Calculated properties

compound, case, method, remark, "long-range migration barrier from the lowest-energy site, charge state +1 [eV]"
H at an interstitial site in amorphous InGaZnO4 formed by cooling at 3 K/ps, independent structural model 5 with 168 atoms, hybrid DFT (HSE06), "a learned potential made the glass; the activation energy is too high, to judge by measurements", 1.15